Calculated properties

[BLYP+D3] orpiment (As₂S₃), biaxially strained by +2% in the (010) plane: computed band-gap energy = 1.87 eV; vs experiment: unstrained As2S3 (monoclinic, P21/c): band gap = 2.5 eV